With DFT-PBEsol, we obtain for trigonal Mg6IrBi2 [P31m, No. 157] a lattice constant a of 8.039 Å and a lattice constant c of 3.612 Å. With r2SCAN+D3(BJ), we obtain for As substituting for Te (site 3 of 3) in Mo4S2Se3Te3 [P1] (1 in 6) a lattice constant a of 3.345 Å, a lattice constant b of 5.776 Å, a lattice constant c of 13.56 Å, a mean distance from the doped site to its 3 nearest neighbours of 2.536 Å and a change in volume per atom of -2.501 %. Calculations on a two-dimensional structure of CaPb2O2Cl2 with DFT-HSE06 yield a lattice constant a of 3.862 Å, a lattice constant b of 12.81 Å and a height between the outermost atoms of 3.755 Å. Calculations on orthorhombic Pt2AgGa [Fmmm, No. 69] with DFT-r2SCAN yield a lattice constant a of 5.782 Å, a lattice constant b of 5.780 Å, a lattice constant c of 7.358 Å, a density of 15.33 g/cm³, a mean distance to the nearest neighbour of 2.750 Å and a mean distance from Ag to its 12 nearest neighbours of 2.797 Å.